First-principles data

crystal, case, method, remark, initial-state Ga 1s binding-energy shift (relative to its element's mean in the defect-free film) [eV], initial-state Ga 1s binding-energy shift (relative to the same atom without the defect) [eV]
a-InGaZnO4 obtained at a quenching rate of 3 K ps⁻¹, "Ga atom (bonded to 4 O; 1.95 Å from the defect) at an O vacancy holding one H (charge +1; as H on metal; the missing O was bonded to 2 Ga and 1 Zn; nearest metals Ga at 1.8 Å, Ga at 2.0 Å, Zn at 2.7 Å, Zn at 2.9 Å and Zn at 3.2 Å)", r²SCAN, "not checked against measurements; a learned potential made the glass; without the cell's charged background, about 0.2 eV higher per unit of positive charge; with the core hole its sign may differ", 0.28, 0.11